Within r2SCAN, SrRhGeSi2 in I4mm is found to have a wavelength of the dip in R(λ) of 460 nm and a reflectance at the dip minimum of 42 %.
CuInCr4Te8 in F-43m, No. 216 was studied in r2SCAN+SOC, where its spin-only magnetisation equals 0.37 T.
Within r2SCAN+rVV10, Cs2Mg3I8 in C2/m, No. 12 is found to have a calculated bandgap energy of 3.6 eV.
Within r2SCAN+U, Sr3YFe2O8 in Cm, No. 8 is found to have an opposite-spin valence band edge below the VBM of 0.75 eV and an energy separation between the spin-up and spin-down conduction band minima of 0.74 eV.
Sc2Ni2Zn3 in C2/m, No. 12 was studied in r2SCAN, where its mean atomic volume equals 15 Å3/atom.
Tl4GaBr5 in I4/mmm was studied in r2SCAN+rVV10, where its electron occupation of the 4p subshell per bromine atom equals 5.3 and its centroid of the occupied Br 4p PDOS (E_VBM = 0) equals -2.32 eV.
CaIrCuGe2 in I-4m2 was studied in r2SCAN, where its modulus of rigidity equals 37.2 GPa, its elastic modulus equals 99.7 GPa, its lateral contraction ratio ν equals 0.34, its crystallographic density Dx equals 8.26 g/cm^3, its bulk modulus equals 104 GPa and its universal elastic anisotropy index equals 1.3.
Within r2SCAN+rVV10, BaBiSe2F in P4/nmm, No. 129 is found to have a me* (DOS) of 1.1 mₑ, an effective DOS Nc (T = 300 K) of 2.8e+19 per cm³, a ΔE to next CB of 0.00 eV, a hole effective mass of 0.59 mₑ, a hole density-of-states effective mass of 2.2 mₑ and an effective DOS Nv (T = 300 K) of 7.9e+19 per cm³.